Computed values

According to r²SCAN+rVV10//rev-vdW-DF2, cyclo-C(CH₂CH₃)CH₂CH₂CHCHCH_ads at the Mo(111) surface (remark: the same calculation in rev-vdW-DF2 missed its lab check on binding energies) has a harmonic free energy of adsorption at 10 Pa (200 °C) of -1.55 eV, a harmonic free energy of adsorption at 10 Pa (300 °C) of -1.25 eV and a harmonic free energy of adsorption at 10 Pa (400 °C) of -0.96 eV.
At the r²SCAN+rVV10//rev-vdW-DF2 level, SiO(ads) on Ru(0001) (remark: the same calculation in rev-vdW-DF2 missed its lab check on binding energies) shows a harmonic free energy of adsorption at 10 Pa (200 °C) of -2.07 eV, a harmonic free energy of adsorption at 10 Pa (300 °C) of -1.82 eV and a harmonic free energy of adsorption at 10 Pa (400 °C) of -1.58 eV.
At the r²SCAN+rVV10//rev-vdW-DF2 level, Al(N(CH₃)₂)3(ads) on IrAl(110) terminated by a mixed Al/Ir layer (remark: the same calculation in rev-vdW-DF2 missed its lab check on binding energies) shows a harmonic free energy of adsorption at 10 Pa (200 °C) of -1.66 eV, a harmonic free energy of adsorption at 10 Pa (300 °C) of -1.35 eV and a harmonic free energy of adsorption at 10 Pa (400 °C) of -1.05 eV.
At the rev-vdW-DF2 level, CH3Cl adsorbed on Si-terminated Mo5Si3(110) (remark: this method missed its lab check on binding energies) shows a harmonic free energy of adsorption at 10 Pa (200 °C) of 0.70 eV, a harmonic free energy of adsorption at 10 Pa (300 °C) of 0.93 eV and a harmonic free energy of adsorption at 10 Pa (400 °C) of 1.16 eV.